{"formula": "GaPO4(0001) (P3121)/AlPO4(0001) (P3121) interface", "xc": "r²SCAN+rVV10 with HSE06 band edges", "valence band offset (GaPO4 relative to AlPO4) [eV]": -0.0959, "conduction band offset (GaPO4 relative to AlPO4) [eV]": -1.22}
{"formula": "AgGaS2(101) (I-42d) with a ZnAl2Te4(100) (I-4) overlayer", "xc": "r²SCAN+rVV10", "work of interfacial separation [J/m^2]": 0.386, "closest atomic contact across the interface [Å]": 2.35, "interfacial dipole energy [eV]": -0.364}
{"formula": "ordered IrGa0.5Al0.5", "sg": "P4/mmm", "case": "(103) facet", "xc": "PBEsol", "work function [eV]": 4.84}
{"formula": "AlCa/Al2O3 stack", "xc": "r2SCAN", "remark": "a learned potential made the glass; this method failed a lab check: effective work function on HfO₂", "WF_eff [eV]": 3.22}
{"formula": "Fm-3m KF(100) on I4/mmm Rb2HgO2(110), fit 2", "xc": "r²SCAN+rVV10", "work of interfacial separation [J/m^2]": 0.274, "closest atomic contact across the interface [Å]": 2.88, "interfacial dipole energy [eV]": -0.0959}
{"formula": "Pt(110) (Fm-3m)/WO3(001) (P4/nmm) contact, lattice match 2", "xc": "r²SCAN+rVV10 with HSE06 band edges", "remark": "this method failed a lab check: a barrier's change between two metals on one substrate", "electron barrier height [eV]": -0.398, "hole barrier height [eV]": 2.06}
{"formula": "ZnGa2GeP4", "sg": "I-42m", "case": "(102) facet", "xc": "r2SCAN", "ionization potential [eV]": 5.49}
{"formula": "Nb2CS MAX phase", "sg": "P63/mmc", "xc": "r2SCAN", "first-step mass gain due to Al uptake [%]": 2.3}
{"formula": "Co2MnSi(111) (Fm-3m)/HgF2(111) (Fm-3m) contact", "xc": "r²SCAN+rVV10 with HSE06 band edges", "remark": "this method failed a lab check: a barrier's change between two metals on one substrate", "electron barrier height [eV]": -0.166, "hole barrier height [eV]": 2.65}
{"formula": "amorphous Ge2Ta2O9 on GaN", "xc": "r2SCAN", "remark": "a learned potential made the glass", "dielectric layer mass density [g/cm³]": 5.07, "high-frequency dielectric constant of the insulator": 3.10}
{"formula": "ZnF2(100) (P42/mnm) with a ZnSe(110) (F-43m) overlayer", "xc": "r²SCAN+rVV10", "work of interfacial separation [J/m^2]": 0.507, "closest atomic contact across the interface [Å]": 1.95, "interfacial dipole energy [eV]": -0.247}
{"formula": "Fm-3m HfC(100) on P63/mmc Ti2AlC(0001)", "xc": "r²SCAN+rVV10", "work of interfacial separation [J/m^2]": 3.27, "closest atomic contact across the interface [Å]": 2.28, "contact potential [eV]": -0.686}
{"formula": "Ru–GaP(110) interface", "xc": "r²SCAN with HSE06 band edges", "remark": "this method failed a lab check: a barrier's change between two contacts on one III–V crystal; this method failed a lab check: a barrier's change between two nitrides or other such compounds on Si or Ge", "electron barrier height [eV]": 1.11, "hole barrier height [eV]": 1.12}
{"formula": "P3221 SiO2(01-11) on F-43m BAs(110)", "xc": "r²SCAN+rVV10 with HSE06 band edges", "valence band offset (SiO2 relative to BAs) [eV]": -3.75, "conduction band offset (SiO2 relative to BAs) [eV]": 2.36}
{"formula": "Zn2Mn3Cr4SbS8", "sg": "P31m", "xc": "r2SCAN", "magnetic moment per atom [Bohr magnetons per atom]": 0.00}
{"formula": "SrO(100) (Fm-3m) with a ThNi2(10-11) (P6/mmm) overlayer", "xc": "r²SCAN+rVV10", "closest atomic contact across the interface [Å]": 1.92, "interfacial dipole energy [eV]": 2.41}